Relaxed structures from a DFT study of these cases:
- dimethylbis(methylcyclopentadienyl)hafnium adsorbed on bare TiN(100)
- the reaction Hf(MeCp)2Me2 → Hf(MeCp)2Me* + Me* (Hf(MeCp)2Me2 = dimethylbis(methylcyclopentadienyl)hafnium) on bare TiN(100)
- the reaction Hf(MeCp)2Me2 → C14H19Hf* + H* (by C-H scission, with the H going to the surface's N; Hf(MeCp)2Me2 = dimethylbis(methylcyclopentadienyl)hafnium) on bare TiN(100)
- the reaction Hf(MeCp)2Me2 → Hf(MeCp)Me2* + MeCp* (Hf(MeCp)2Me2 = dimethylbis(methylcyclopentadienyl)hafnium) on bare TiN(100)
- the reaction Hf(MeCp)2Me2 → C14H19Hf* + H* (by C-H scission, on the surface's metal atoms; Hf(MeCp)2Me2 = dimethylbis(methylcyclopentadienyl)hafnium) on bare TiN(100)

They can include metastable forms and reference structures, such as a clean host or a free molecule. Learned potentials proposed many of the starting structures, and made any amorphous part.

A slab (C14H20HfN80Ti80), relaxed in r2SCAN+rVV10 with the first 80 atoms held:
195
Lattice="13.3585 0 0 0 13.3585 0 0 0 30" pbc="T T F"
N 0 0 6
N 6.679 0 6
Ti 4.676 0.668 6
Ti 11.355 0.668 6
N 2.672 1.336 6
N 9.351 1.336 6
Ti 0.668 2.004 6
Ti 7.347 2.004 6
N 5.343 2.672 6
N 12.023 2.672 6
Ti 3.34 3.34 6
Ti 10.019 3.34 6
N 1.336 4.008 6
N 8.015 4.008 6
Ti 6.011 4.676 6
Ti 12.691 4.676 6
N 4.008 5.343 6
N 10.687 5.343 6
Ti 2.004 6.011 6
Ti 8.683 6.011 6
N 0 6.679 6
N 6.679 6.679 6
Ti 4.676 7.347 6
Ti 11.355 7.347 6
N 2.672 8.015 6
N 9.351 8.015 6
Ti 0.668 8.683 6
Ti 7.347 8.683 6
N 5.343 9.351 6
N 12.023 9.351 6
Ti 3.34 10.019 6
Ti 10.019 10.019 6
N 1.336 10.687 6
N 8.015 10.687 6
Ti 6.011 11.355 6
Ti 12.691 11.355 6
N 4.008 12.023 6
N 10.687 12.023 6
Ti 2.004 12.691 6
Ti 8.683 12.691 6
Ti 0 0 8.112
Ti 6.679 0 8.112
N 4.676 0.668 8.112
N 11.355 0.668 8.112
Ti 2.672 1.336 8.112
Ti 9.351 1.336 8.112
N 0.668 2.004 8.112
N 7.347 2.004 8.112
Ti 5.343 2.672 8.112
Ti 12.023 2.672 8.112
N 3.34 3.34 8.112
N 10.019 3.34 8.112
Ti 1.336 4.008 8.112
Ti 8.015 4.008 8.112
N 6.011 4.676 8.112
N 12.691 4.676 8.112
Ti 4.008 5.343 8.112
Ti 10.687 5.343 8.112
N 2.004 6.011 8.112
N 8.683 6.011 8.112
Ti 0 6.679 8.112
Ti 6.679 6.679 8.112
N 4.676 7.347 8.112
N 11.355 7.347 8.112
Ti 2.672 8.015 8.112
Ti 9.351 8.015 8.112
N 0.668 8.683 8.112
N 7.347 8.683 8.112
Ti 5.343 9.351 8.112
Ti 12.023 9.351 8.112
N 3.34 10.019 8.112
N 10.019 10.019 8.112
Ti 1.336 10.687 8.112
Ti 8.015 10.687 8.112
N 6.011 11.355 8.112
N 12.691 11.355 8.112
Ti 4.008 12.023 8.112
Ti 10.687 12.023 8.112
N 2.004 12.691 8.112
N 8.683 12.691 8.112
N 6.681 0 10.24
Ti 4.672 0.67 10.224
Ti 11.352 0.658 10.228
N 2.671 1.337 10.238
N 9.35 1.336 10.238
Ti 0.671 2.009 10.222
Ti 7.346 2.004 10.225
N 5.343 2.672 10.239
N 12.022 2.67 10.239
Ti 3.339 3.339 10.226
Ti 10.018 3.338 10.222
N 1.336 4.01 10.238
N 8.015 4.006 10.238
Ti 6.011 4.676 10.226
Ti 12.691 4.678 10.222
N 4.008 5.343 10.239
N 10.687 5.345 10.239
Ti 2.005 6.011 10.225
Ti 8.681 6.006 10.223
N 0.001 6.68 10.239
N 6.68 6.679 10.238
Ti 4.679 7.346 10.224
Ti 11.358 7.358 10.228
N 2.67 8.016 10.24
N 9.351 8.017 10.239
Ti 0.657 8.687 10.231
Ti 7.345 8.683 10.225
N 5.345 9.351 10.238
N 12.023 9.35 10.241
Ti 3.345 10.017 10.223
Ti 10.035 10.027 10.241
N 1.334 10.688 10.24
N 8.017 10.686 10.24
Ti 12.675 11.346 10.242
Ti 6.007 11.357 10.223
N 4.006 12.023 10.239
N 10.687 12.023 10.241
Ti 2.006 12.691 10.225
Ti 8.694 12.687 10.231
N 0 13.357 10.239
Ti 0.006 0.006 12.228
Ti 6.678 0.001 12.234
Ti 2.673 1.337 12.235
Ti 9.349 1.339 12.233
Ti 5.343 2.671 12.236
Ti 12.022 2.673 12.232
Ti 1.336 4.008 12.235
Ti 8.016 4.008 12.235
Ti 4.008 5.344 12.236
Ti 10.687 5.342 12.232
Ti 0.002 6.676 12.234
Ti 6.678 6.679 12.235
Ti 2.673 8.014 12.234
Ti 9.345 8.01 12.228
Ti 5.342 9.35 12.236
Ti 1.343 10.689 12.23
Ti 8.008 10.685 12.23
Ti 4.009 12.024 12.236
Ti 12.025 9.341 12.283
Ti 10.684 12.033 12.283
N 4.676 0.669 12.392
N 11.358 0.681 12.371
N 0.668 2.005 12.391
N 7.346 2.005 12.392
N 3.34 3.34 12.391
N 10.019 3.34 12.39
N 6.011 4.675 12.391
N 12.691 4.675 12.391
N 2.005 6.011 12.392
N 8.683 6.01 12.392
N 4.676 7.346 12.392
N 11.351 7.335 12.371
N 0.679 8.679 12.379
N 7.346 8.682 12.396
N 3.34 10.019 12.394
N 10.007 10.013 12.383
N 6.011 11.355 12.394
N 12.703 11.361 12.383
N 2.005 12.692 12.397
N 8.672 12.695 12.378
H 11.102 9.003 14.53
H 12.727 9.799 14.5
H 9.982 11.574 14.499
H 11.609 12.367 14.528
C 12.008 9.229 15.107
C 10.701 12.146 15.104
H 12.479 8.279 15.37
H 1.442 9.553 15.395
H 7.902 11.778 15.36
H 0.567 12.182 15.448
H 10.232 13.098 15.362
H 8.798 9.159 15.464
C 9.119 9.49 16.444
C 0.241 11.871 16.433
C 1.459 9.583 16.487
C 7.884 11.769 16.452
Hf 11.354 10.69 16.667
H 2.487 9.8 16.791
H 6.857 11.554 16.759
H 8.131 12.774 16.798
H 1.206 8.588 16.854
C 0.537 10.624 17.029
C 8.812 10.745 17.016
H 12.41 0.257 17.137
H 10.316 7.766 17.185
C 12.801 12.627 17.323
C 9.917 8.755 17.351
C 13.236 10.598 18.285
C 9.463 10.797 18.276
C 10.128 9.56 18.491
C 12.578 11.843 18.475
H 13.274 9.783 18.994
H 9.416 11.624 18.969
H 12.007 12.134 19.343
H 10.695 9.289 19.368

A slab (C14H20HfN80Ti80), relaxed in r2SCAN+rVV10 with the first 80 atoms held:
195
Lattice="13.3585 0 0 0 13.3585 0 0 0 30" pbc="T T F"
N 0 0 6
N 6.679 0 6
Ti 4.676 0.668 6
Ti 11.355 0.668 6
N 2.672 1.336 6
N 9.351 1.336 6
Ti 0.668 2.004 6
Ti 7.347 2.004 6
N 5.343 2.672 6
N 12.023 2.672 6
Ti 3.34 3.34 6
Ti 10.019 3.34 6
N 1.336 4.008 6
N 8.015 4.008 6
Ti 6.011 4.676 6
Ti 12.691 4.676 6
N 4.008 5.343 6
N 10.687 5.343 6
Ti 2.004 6.011 6
Ti 8.683 6.011 6
N 0 6.679 6
N 6.679 6.679 6
Ti 4.676 7.347 6
Ti 11.355 7.347 6
N 2.672 8.015 6
N 9.351 8.015 6
Ti 0.668 8.683 6
Ti 7.347 8.683 6
N 5.343 9.351 6
N 12.023 9.351 6
Ti 3.34 10.019 6
Ti 10.019 10.019 6
N 1.336 10.687 6
N 8.015 10.687 6
Ti 6.011 11.355 6
Ti 12.691 11.355 6
N 4.008 12.023 6
N 10.687 12.023 6
Ti 2.004 12.691 6
Ti 8.683 12.691 6
Ti 0 0 8.112
Ti 6.679 0 8.112
N 4.676 0.668 8.112
N 11.355 0.668 8.112
Ti 2.672 1.336 8.112
Ti 9.351 1.336 8.112
N 0.668 2.004 8.112
N 7.347 2.004 8.112
Ti 5.343 2.672 8.112
Ti 12.023 2.672 8.112
N 3.34 3.34 8.112
N 10.019 3.34 8.112
Ti 1.336 4.008 8.112
Ti 8.015 4.008 8.112
N 6.011 4.676 8.112
N 12.691 4.676 8.112
Ti 4.008 5.343 8.112
Ti 10.687 5.343 8.112
N 2.004 6.011 8.112
N 8.683 6.011 8.112
Ti 0 6.679 8.112
Ti 6.679 6.679 8.112
N 4.676 7.347 8.112
N 11.355 7.347 8.112
Ti 2.672 8.015 8.112
Ti 9.351 8.015 8.112
N 0.668 8.683 8.112
N 7.347 8.683 8.112
Ti 5.343 9.351 8.112
Ti 12.023 9.351 8.112
N 3.34 10.019 8.112
N 10.019 10.019 8.112
Ti 1.336 10.687 8.112
Ti 8.015 10.687 8.112
N 6.011 11.355 8.112
N 12.691 11.355 8.112
Ti 4.008 12.023 8.112
Ti 10.687 12.023 8.112
N 2.004 12.691 8.112
N 8.683 12.691 8.112
N 0 0.004 10.24
N 6.68 -0.001 10.237
Ti 4.678 0.675 10.223
Ti 11.353 0.662 10.226
N 2.671 1.339 10.237
N 9.354 1.341 10.24
Ti 0.67 2.017 10.236
Ti 7.35 2 10.225
N 5.345 2.675 10.236
N 12.023 2.676 10.245
Ti 3.334 3.342 10.226
Ti 10.03 3.371 10.226
N 1.327 4.018 10.24
N 8.017 4.006 10.238
Ti 6.016 4.675 10.223
Ti 12.67 4.701 10.238
N 4.003 5.346 10.235
N 10.687 5.342 10.247
Ti 8.718 6 10.217
N 6.681 6.678 10.238
Ti 11.358 7.311 10.229
Ti 4.652 7.356 10.222
N 9.354 8.015 10.239
Ti 0.677 8.656 10.248
Ti 7.343 8.682 10.226
N 12.024 9.34 10.24
N 5.342 9.351 10.236
Ti 3.334 10 10.23
Ti 10.021 10.02 10.227
N 1.335 10.682 10.237
N 8.015 10.683 10.237
Ti 6.012 11.356 10.225
Ti 12.691 11.356 10.224
N 4.006 12.02 10.239
N 10.687 12.021 10.237
Ti 2.004 12.696 10.223
Ti 8.683 12.684 10.224
Ti 1.987 6.028 10.255
N 0.003 6.678 10.279
N 2.667 8.013 10.26
Ti -0.001 0.002 12.236
Ti 6.68 -0.001 12.234
Ti 2.671 1.336 12.231
Ti 9.348 1.327 12.23
Ti 5.347 2.671 12.232
Ti 12.021 2.676 12.237
Ti 8.014 4.005 12.233
Ti 4.014 5.341 12.227
Ti 6.678 6.679 12.221
Ti 9.345 8.017 12.23
Ti 5.345 9.353 12.23
Ti 12.024 9.355 12.229
Ti 1.34 10.691 12.225
Ti 8.015 10.686 12.235
Ti 4.01 12.028 12.23
Ti 10.687 12.019 12.235
N 10.012 3.321 12.349
Ti 1.34 4.027 12.263
N 8.661 6.016 12.336
N 4.694 7.342 12.343
N 4.676 0.669 12.388
N 11.354 0.668 12.39
N 0.668 2.002 12.394
N 7.349 2.002 12.389
N 3.348 3.338 12.367
N 6.013 4.676 12.391
N 12.676 4.664 12.381
N 2.028 6.006 12.378
Ti 13.348 6.66 12.383
N 11.345 7.351 12.374
Ti 2.663 8.003 12.36
N 0.661 8.697 12.365
N 7.346 8.681 12.388
N 3.343 10.036 12.364
N 10.018 10.016 12.389
N 6.01 11.355 12.388
N 12.691 11.355 12.391
N 2.006 12.693 12.389
N 8.683 12.688 12.39
Ti 10.668 5.343 12.509
H 1.751 3.503 14.31
H 4.074 7.662 14.633
H 13.332 9.727 14.612
C 10.403 5.332 14.665
H 3.13 9.164 14.708
H 11.619 7.629 14.792
H 3.895 5.051 14.924
C 3.096 8.085 14.861
H 9.888 4.424 15.001
H 9.814 6.191 15.006
C 1.8 4.258 15.088
H 12.493 3.459 15.217
H 11.373 5.371 15.162
Hf 1.27 6.785 15.341
C 13.278 9.002 15.413
C 2.967 4.972 15.475
C 12.408 7.88 15.481
H 3.025 7.992 15.972
H 2.041 10.659 16.042
C 12.958 3.512 16.203
C 0.871 4.288 16.158
H 13.162 2.49 16.536
C 0.722 9.045 16.564
C 12.695 7.215 16.701
C 2.739 5.48 16.781
H 12.23 3.945 16.89
C 1.68 10.129 16.926
H 12.177 6.346 17.076
C 1.456 5.037 17.194
C 0.401 7.91 17.346
H 3.442 6.041 17.378
H 2.546 9.751 17.472
H 1.182 10.862 17.567
H 0.987 5.256 18.142
H 0.828 7.678 18.311

A slab (C14H20HfN80Ti80), relaxed in r2SCAN+rVV10 with the first 80 atoms held:
195
Lattice="13.3585 0 0 0 13.3585 0 0 0 30" pbc="T T F"
N 0 0 6
N 6.679 0 6
Ti 4.676 0.668 6
Ti 11.355 0.668 6
N 2.672 1.336 6
N 9.351 1.336 6
Ti 0.668 2.004 6
Ti 7.347 2.004 6
N 5.343 2.672 6
N 12.023 2.672 6
Ti 3.34 3.34 6
Ti 10.019 3.34 6
N 1.336 4.008 6
N 8.015 4.008 6
Ti 6.011 4.676 6
Ti 12.691 4.676 6
N 4.008 5.343 6
N 10.687 5.343 6
Ti 2.004 6.011 6
Ti 8.683 6.011 6
N 0 6.679 6
N 6.679 6.679 6
Ti 4.676 7.347 6
Ti 11.355 7.347 6
N 2.672 8.015 6
N 9.351 8.015 6
Ti 0.668 8.683 6
Ti 7.347 8.683 6
N 5.343 9.351 6
N 12.023 9.351 6
Ti 3.34 10.019 6
Ti 10.019 10.019 6
N 1.336 10.687 6
N 8.015 10.687 6
Ti 6.011 11.355 6
Ti 12.691 11.355 6
N 4.008 12.023 6
N 10.687 12.023 6
Ti 2.004 12.691 6
Ti 8.683 12.691 6
Ti 0 0 8.112
Ti 6.679 0 8.112
N 4.676 0.668 8.112
N 11.355 0.668 8.112
Ti 2.672 1.336 8.112
Ti 9.351 1.336 8.112
N 0.668 2.004 8.112
N 7.347 2.004 8.112
Ti 5.343 2.672 8.112
Ti 12.023 2.672 8.112
N 3.34 3.34 8.112
N 10.019 3.34 8.112
Ti 1.336 4.008 8.112
Ti 8.015 4.008 8.112
N 6.011 4.676 8.112
N 12.691 4.676 8.112
Ti 4.008 5.343 8.112
Ti 10.687 5.343 8.112
N 2.004 6.011 8.112
N 8.683 6.011 8.112
Ti 0 6.679 8.112
Ti 6.679 6.679 8.112
N 4.676 7.347 8.112
N 11.355 7.347 8.112
Ti 2.672 8.015 8.112
Ti 9.351 8.015 8.112
N 0.668 8.683 8.112
N 7.347 8.683 8.112
Ti 5.343 9.351 8.112
Ti 12.023 9.351 8.112
N 3.34 10.019 8.112
N 10.019 10.019 8.112
Ti 1.336 10.687 8.112
Ti 8.015 10.687 8.112
N 6.011 11.355 8.112
N 12.691 11.355 8.112
Ti 4.008 12.023 8.112
Ti 10.687 12.023 8.112
N 2.004 12.691 8.112
N 8.683 12.691 8.112
N -0.001 0.002 10.235
N 6.682 0 10.233
Ti 4.677 0.67 10.216
Ti 11.35 0.663 10.224
N 2.671 1.339 10.231
N 9.354 1.339 10.236
Ti 0.667 2.009 10.223
Ti 7.355 1.996 10.22
N 5.346 2.671 10.226
N 12.024 2.674 10.244
Ti 3.336 3.355 10.224
Ti 10.034 3.364 10.211
N 8.013 4.005 10.233
Ti 5.996 4.679 10.225
Ti 12.673 4.701 10.247
N 3.997 5.347 10.246
N 10.689 5.34 10.244
Ti 8.719 5.999 10.206
N 6.683 6.68 10.232
Ti 4.645 7.341 10.23
Ti 11.361 7.313 10.235
N 9.354 8.016 10.238
Ti 0.683 8.656 10.25
Ti 7.342 8.688 10.215
N 12.025 9.345 10.239
N 5.343 9.35 10.231
Ti 3.336 10.007 10.222
Ti 10.018 10.027 10.221
N 1.334 10.683 10.235
N 8.015 10.684 10.233
Ti 6.021 11.36 10.219
Ti 12.69 11.36 10.219
N 4.008 12.02 10.236
N 10.687 12.023 10.234
Ti 2.002 12.693 10.215
Ti 8.681 12.682 10.221
N 1.33 4.02 10.284
N 0.009 6.676 10.256
N 2.669 8.009 10.274
Ti 2.007 6.02 10.427
Ti 0.001 0.005 12.231
Ti 2.679 1.319 12.219
Ti 9.347 1.33 12.226
Ti 5.351 2.645 12.213
Ti 12.01 2.666 12.238
Ti 8.011 4.002 12.222
Ti 6.693 6.698 12.209
Ti 9.352 8.016 12.226
Ti 5.361 9.358 12.219
Ti 12.021 9.376 12.223
Ti 1.326 10.706 12.221
Ti 8.017 10.684 12.231
Ti 4.013 12.028 12.225
Ti 10.687 12.026 12.231
Ti 6.683 13.356 12.23
N 3.355 3.315 12.341
N 10.006 3.313 12.334
Ti 1.315 3.947 12.293
Ti 4.057 5.33 12.289
N 8.658 6.021 12.315
Ti 13.308 6.685 12.311
N 3.353 10.051 12.329
N 4.678 0.663 12.387
N 11.351 0.666 12.39
N 0.669 1.998 12.408
N 7.349 1.997 12.384
N 6.035 4.668 12.352
N 12.668 4.657 12.39
N 4.708 7.354 12.353
N 11.328 7.359 12.351
Ti 2.694 8.061 12.365
N 0.657 8.708 12.392
N 7.355 8.685 12.385
N 10.021 10.021 12.385
N 6.014 11.356 12.386
N 12.687 11.361 12.389
N 2.005 12.689 12.386
N 8.683 12.688 12.386
Ti 10.639 5.306 12.469
N 2.006 5.99 12.675
H 12.278 6.81 14.137
H 5.015 4.852 14.194
H 2.695 9.066 14.379
C 10.229 5.154 14.628
H 4.202 8.164 14.613
H 3.024 3.069 14.652
H 9.171 4.886 14.749
C 4.227 4.93 14.942
Hf 2.088 6.146 14.873
C 13.045 6.766 14.909
C 3.143 8.19 14.877
H 10.802 4.351 15.106
H 0.332 8.881 15.112
H 10.387 6.07 15.209
C 3.257 3.928 15.26
C 0.274 7.887 15.533
H 12.808 4.664 15.598
C 13.21 5.648 15.774
H 3.099 8.479 15.93
C 4.299 5.811 16.053
H 4.962 6.656 16.146
C 2.752 4.185 16.547
H 0.854 3.184 16.814
C 0.789 7.489 16.785
C 0.502 6.113 16.933
C 3.392 5.359 17.025
C 1.829 3.281 17.297
H 2.26 2.279 17.351
H 1.607 9.373 17.397
H 0.743 5.524 17.802
C 1.413 8.381 17.806
H 3.211 5.822 17.984
H 2.357 7.987 18.189
H 1.67 3.625 18.319
H 0.743 8.504 18.662

A slab (C14H20HfN80Ti80), relaxed in r2SCAN+rVV10 with the first 80 atoms held:
195
Lattice="13.3585 0 0 0 13.3585 0 0 0 30" pbc="T T F"
N 0 0 6
N 6.679 0 6
Ti 4.676 0.668 6
Ti 11.355 0.668 6
N 2.672 1.336 6
N 9.351 1.336 6
Ti 0.668 2.004 6
Ti 7.347 2.004 6
N 5.343 2.672 6
N 12.023 2.672 6
Ti 3.34 3.34 6
Ti 10.019 3.34 6
N 1.336 4.008 6
N 8.015 4.008 6
Ti 6.011 4.676 6
Ti 12.691 4.676 6
N 4.008 5.343 6
N 10.687 5.343 6
Ti 2.004 6.011 6
Ti 8.683 6.011 6
N 0 6.679 6
N 6.679 6.679 6
Ti 4.676 7.347 6
Ti 11.355 7.347 6
N 2.672 8.015 6
N 9.351 8.015 6
Ti 0.668 8.683 6
Ti 7.347 8.683 6
N 5.343 9.351 6
N 12.023 9.351 6
Ti 3.34 10.019 6
Ti 10.019 10.019 6
N 1.336 10.687 6
N 8.015 10.687 6
Ti 6.011 11.355 6
Ti 12.691 11.355 6
N 4.008 12.023 6
N 10.687 12.023 6
Ti 2.004 12.691 6
Ti 8.683 12.691 6
Ti 0 0 8.112
Ti 6.679 0 8.112
N 4.676 0.668 8.112
N 11.355 0.668 8.112
Ti 2.672 1.336 8.112
Ti 9.351 1.336 8.112
N 0.668 2.004 8.112
N 7.347 2.004 8.112
Ti 5.343 2.672 8.112
Ti 12.023 2.672 8.112
N 3.34 3.34 8.112
N 10.019 3.34 8.112
Ti 1.336 4.008 8.112
Ti 8.015 4.008 8.112
N 6.011 4.676 8.112
N 12.691 4.676 8.112
Ti 4.008 5.343 8.112
Ti 10.687 5.343 8.112
N 2.004 6.011 8.112
N 8.683 6.011 8.112
Ti 0 6.679 8.112
Ti 6.679 6.679 8.112
N 4.676 7.347 8.112
N 11.355 7.347 8.112
Ti 2.672 8.015 8.112
Ti 9.351 8.015 8.112
N 0.668 8.683 8.112
N 7.347 8.683 8.112
Ti 5.343 9.351 8.112
Ti 12.023 9.351 8.112
N 3.34 10.019 8.112
N 10.019 10.019 8.112
Ti 1.336 10.687 8.112
Ti 8.015 10.687 8.112
N 6.011 11.355 8.112
N 12.691 11.355 8.112
Ti 4.008 12.023 8.112
Ti 10.687 12.023 8.112
N 2.004 12.691 8.112
N 8.683 12.691 8.112
N 6.68 0.002 10.236
Ti 4.677 0.673 10.216
Ti 11.355 0.666 10.224
N 2.671 1.337 10.236
N 9.351 1.334 10.237
Ti 0.662 1.996 10.22
Ti 7.35 2.005 10.219
N 5.345 2.67 10.235
N 12.023 2.675 10.237
Ti 3.343 3.348 10.234
Ti 10.021 3.334 10.221
N 1.335 4.01 10.235
N 8.018 4.007 10.237
Ti 6.009 4.678 10.233
Ti 12.696 4.686 10.224
N 4.005 5.347 10.237
N 10.69 5.341 10.239
Ti 2.004 6.044 10.246
Ti 8.683 6.012 10.231
N 6.675 6.68 10.238
N 13.357 6.679 10.245
Ti 11.368 7.345 10.224
Ti 4.654 7.352 10.236
N 9.358 8.017 10.237
Ti 0.685 8.665 10.238
Ti 7.343 8.681 10.226
N 5.34 9.351 10.239
N 12.026 9.351 10.235
Ti 3.328 9.991 10.237
Ti 10.017 10.022 10.221
N 1.332 10.686 10.239
N 8.018 10.688 10.235
Ti 6.013 11.352 10.229
Ti 12.691 11.358 10.219
N 4.006 12.02 10.237
N 10.687 12.023 10.237
Ti 2.002 12.692 10.216
Ti 8.686 12.693 10.222
N 0.001 13.357 10.236
N 2.672 8.016 10.261
Ti 0 0.001 12.233
Ti 2.674 1.342 12.232
Ti 9.35 1.333 12.233
Ti 5.358 2.654 12.232
Ti 12.022 2.675 12.231
Ti 1.32 3.993 12.221
Ti 8.02 3.991 12.233
Ti 3.986 5.247 12.238
Ti 10.677 5.344 12.235
Ti 6.774 6.648 12.227
Ti 9.368 8.029 12.231
Ti 5.381 9.448 12.228
Ti 12.03 9.357 12.228
Ti 1.33 10.714 12.238
Ti 8.032 10.692 12.232
Ti 3.998 12.041 12.227
Ti 10.688 12.02 12.232
Ti 6.676 13.347 12.233
Ti 13.331 6.655 12.302
N 4.676 0.668 12.385
N 11.354 0.668 12.385
N 0.661 2 12.385
N 7.351 1.998 12.386
N 3.333 3.323 12.4
N 10.02 3.331 12.387
N 6.02 4.668 12.396
N 12.684 4.66 12.375
N 2.01 5.997 12.355
N 8.698 6.006 12.405
N 11.343 7.351 12.372
Ti 2.556 8.053 12.427
N 0.652 8.695 12.38
N 7.355 8.685 12.39
N 3.344 10.036 12.355
N 10.022 10.024 12.388
N 6.016 11.368 12.403
N 12.684 11.366 12.365
N 2.001 12.696 12.389
N 8.69 12.693 12.388
N 4.734 7.325 12.467
H 4.493 7.468 13.464
H 0.826 6.229 14.392
H 12.92 7.519 14.49
H 0.52 10.091 14.607
H 2.563 5.166 14.728
H 4.327 5.346 14.739
C 2.937 8.072 14.656
C 0.092 6.72 15.038
H 2.934 10.272 15.022
C 3.401 5.558 15.303
H 12.707 5.994 15.367
C 3.101 9.277 15.411
C 3.277 7.023 15.59
C 0.271 10.028 15.674
H 12.535 10.063 15.747
H 0.652 10.942 16.144
H 3.485 4.973 16.222
H 10.934 7.111 16.511
Hf 1.177 8.111 16.457
C 3.477 8.994 16.744
H 10.864 8.853 16.794
C 3.595 7.588 16.851
C 11.059 7.889 17.266
H 3.655 9.711 17.534
H 3.896 7.038 17.732
H 12.941 5.686 17.79
C 12.421 7.845 17.876
H 10.288 7.736 18.026
C 13.211 6.689 18.084
C 13.151 8.945 18.387
H 12.824 9.973 18.367
C 1.06 7.069 18.706
C 1.027 8.475 18.892
H 1.858 6.405 19
H 1.796 9.075 19.354

A slab (C14H20HfN80Ti80), relaxed in r2SCAN+rVV10 with the first 80 atoms held:
195
Lattice="13.3585 0 0 0 13.3585 0 0 0 30" pbc="T T F"
N 0 0 6
N 6.679 0 6
Ti 4.676 0.668 6
Ti 11.355 0.668 6
N 2.672 1.336 6
N 9.351 1.336 6
Ti 0.668 2.004 6
Ti 7.347 2.004 6
N 5.343 2.672 6
N 12.023 2.672 6
Ti 3.34 3.34 6
Ti 10.019 3.34 6
N 1.336 4.008 6
N 8.015 4.008 6
Ti 6.011 4.676 6
Ti 12.691 4.676 6
N 4.008 5.343 6
N 10.687 5.343 6
Ti 2.004 6.011 6
Ti 8.683 6.011 6
N 0 6.679 6
N 6.679 6.679 6
Ti 4.676 7.347 6
Ti 11.355 7.347 6
N 2.672 8.015 6
N 9.351 8.015 6
Ti 0.668 8.683 6
Ti 7.347 8.683 6
N 5.343 9.351 6
N 12.023 9.351 6
Ti 3.34 10.019 6
Ti 10.019 10.019 6
N 1.336 10.687 6
N 8.015 10.687 6
Ti 6.011 11.355 6
Ti 12.691 11.355 6
N 4.008 12.023 6
N 10.687 12.023 6
Ti 2.004 12.691 6
Ti 8.683 12.691 6
Ti 0 0 8.112
Ti 6.679 0 8.112
N 4.676 0.668 8.112
N 11.355 0.668 8.112
Ti 2.672 1.336 8.112
Ti 9.351 1.336 8.112
N 0.668 2.004 8.112
N 7.347 2.004 8.112
Ti 5.343 2.672 8.112
Ti 12.023 2.672 8.112
N 3.34 3.34 8.112
N 10.019 3.34 8.112
Ti 1.336 4.008 8.112
Ti 8.015 4.008 8.112
N 6.011 4.676 8.112
N 12.691 4.676 8.112
Ti 4.008 5.343 8.112
Ti 10.687 5.343 8.112
N 2.004 6.011 8.112
N 8.683 6.011 8.112
Ti 0 6.679 8.112
Ti 6.679 6.679 8.112
N 4.676 7.347 8.112
N 11.355 7.347 8.112
Ti 2.672 8.015 8.112
Ti 9.351 8.015 8.112
N 0.668 8.683 8.112
N 7.347 8.683 8.112
Ti 5.343 9.351 8.112
Ti 12.023 9.351 8.112
N 3.34 10.019 8.112
N 10.019 10.019 8.112
Ti 1.336 10.687 8.112
Ti 8.015 10.687 8.112
N 6.011 11.355 8.112
N 12.691 11.355 8.112
Ti 4.008 12.023 8.112
Ti 10.687 12.023 8.112
N 2.004 12.691 8.112
N 8.683 12.691 8.112
N 0 0 10.245
Ti 11.362 0.629 10.236
Ti 4.671 0.668 10.231
N 2.668 1.329 10.242
N 9.355 1.334 10.242
Ti 0.663 1.988 10.234
Ti 7.342 2.003 10.226
N 5.341 2.671 10.238
N 12.021 2.662 10.243
Ti 3.34 3.347 10.226
Ti 10.02 3.34 10.227
N 1.335 4.004 10.238
N 8.015 4.005 10.239
Ti 6.011 4.674 10.228
Ti 12.693 4.678 10.224
N 4.007 5.348 10.239
N 10.688 5.34 10.237
Ti 2.002 6.014 10.225
Ti 8.683 6.008 10.227
N 0.002 6.69 10.24
N 6.679 6.68 10.239
Ti 11.352 7.339 10.224
Ti 4.675 7.351 10.23
N 2.671 8.018 10.243
N 9.356 8.022 10.24
Ti 0.679 8.714 10.232
Ti 7.352 8.681 10.226
N 5.341 9.353 10.24
N 12.023 9.353 10.242
Ti 3.318 10.026 10.225
Ti 10.029 10.054 10.227
N 1.331 10.688 10.245
N 8.017 10.687 10.241
Ti 6.017 11.353 10.226
Ti 12.696 11.372 10.238
N 4.004 12.023 10.24
N 10.692 12.021 10.247
Ti 1.976 12.664 10.231
Ti 8.703 12.684 10.227
N 6.682 13.356 10.24
Ti 6.674 0.002 12.234
Ti 2.673 1.339 12.233
Ti 9.352 1.334 12.236
Ti 5.341 2.671 12.237
Ti 12.023 2.675 12.232
Ti 1.336 4.011 12.232
Ti 8.015 4.006 12.236
Ti 4.006 5.347 12.237
Ti 10.687 5.343 12.235
Ti 6.681 6.681 12.236
Ti 13.357 6.676 12.233
Ti 2.668 8.023 12.244
Ti 9.352 8.012 12.231
Ti 5.349 9.35 12.234
Ti 12.024 9.35 12.233
Ti 8.015 10.685 12.24
Ti 4.009 12.018 12.236
N 12.689 11.337 12.306
N 2.02 12.701 12.333
Ti 0.002 13.346 12.349
N 4.674 0.668 12.395
N 11.348 0.684 12.352
N 0.671 2.012 12.374
N 7.346 2.003 12.389
N 3.339 3.343 12.391
N 10.018 3.338 12.389
N 6.011 4.676 12.389
N 12.691 4.675 12.391
N 2.003 6.014 12.387
N 8.683 6.01 12.389
N 4.676 7.349 12.389
N 11.354 7.346 12.386
N 0.663 8.677 12.381
N 7.349 8.682 12.389
N 3.351 10.016 12.355
N 10.016 10.007 12.37
N 6.012 11.353 12.388
N 8.676 12.693 12.378
Ti 1.334 10.692 12.459
Ti 10.667 12.02 12.469
H 13.307 13.181 14.238
C 1.401 10.885 14.619
C 10.924 12.016 14.638
H 0.443 2.146 14.824
H 11.815 11.376 14.756
H 2.953 12.478 14.88
H 11.132 13.05 14.939
H 3.07 1.551 15.11
H 10.147 11.611 15.291
C 2.307 11.734 15.33
H 13.338 9.387 15.469
C 0.755 10.127 15.636
C 0.391 1.72 15.815
Hf 0.141 12.558 16.042
C 2.936 1.473 16.194
H 11.561 1.7 16.253
H 3.574 0.663 16.552
C 1.502 1.273 16.558
C 12.571 1.479 16.566
H 3.312 2.404 16.629
C 2.243 11.452 16.723
C 1.276 10.441 16.922
H 11.676 10.619 17.146
C 11.967 11.625 17.463
H 2.849 11.892 17.503
H 11.054 12.226 17.501
C 1 0.746 17.784
C 12.954 0.904 17.795
H 13.328 9.343 18.225
C 0.985 9.734 18.202
H 1.671 8.89 18.322
H 12.343 11.546 18.489
H 1.596 0.352 18.593
H 12.292 0.606 18.59
H 1.116 10.389 19.064
